Calculated properties

rhombohedral CuAg4S2 (R-3m) by DFT-r2SCAN → ε2^inter(3 eV) 7.6, ε2^inter(5 eV) 8.8
tetragonal Rh6In2C (P4/mmm) by DFT-r2SCAN → ε2^inter(0.5 eV) 70, ε2^inter(0.75 eV) 44, ε2^inter(1 eV) 38, ε2^inter(1.25 eV) 31, ε2^inter(1.5 eV) 39, ε2^inter(2 eV) 26
orthorhombic WRhPt (Imm2) by DFT-r2SCAN → ε2^inter(0.5 eV) 30, ε2^inter(0.75 eV) 29, ε2^inter(1 eV) 28, ε2^inter(1.25 eV) 32, ε2^inter(1.5 eV) 32, ε2^inter(2 eV) 35
orthorhombic LuZrGe4 (Amm2) by DFT-r2SCAN → ε2^inter(3 eV) 18, ε2^inter(5 eV) 12
trigonal La3ZnAl2 (P-3m1) by DFT-r2SCAN → ε2^inter(0.5 eV) 36, ε2^inter(0.75 eV) 19, ε2^inter(1 eV) 36, ε2^inter(1.25 eV) 39, ε2^inter(1.5 eV) 37, ε2^inter(2 eV) 24
monoclinic SrPd2Al8 (C2/m) by DFT-r2SCAN → ε2^inter(3 eV) 19, ε2^inter(5 eV) 5.3
tetragonal Mn2As (dimanganese arsenide) (P4/nmm) by DFT-r2SCAN → ε2^inter(0.5 eV) 13, ε2^inter(0.75 eV) 15, ε2^inter(1 eV) 16, ε2^inter(1.25 eV) 22, ε2^inter(1.5 eV) 18, ε2^inter(2 eV) 16
orthorhombic ScNi5Si2 (Immm) by DFT-r2SCAN → ε2^inter(0.5 eV) 66, ε2^inter(0.75 eV) 61, ε2^inter(1 eV) 43, ε2^inter(1.25 eV) 41, ε2^inter(1.5 eV) 30, ε2^inter(2 eV) 19